First-principles data

Compound & Space group & Functional & Surface formation energy [J/m^2] \\
\hline
Zr4Ta2C5(10-1) & C2/m & r²SCAN & 1.99 \\